| Compound | Space group | Functional | Bulk modulus [GPa] |
|---|---|---|---|
| B2 MnAu | Pm-3m | PET-OMat-S (machine-learned potential) | 104 |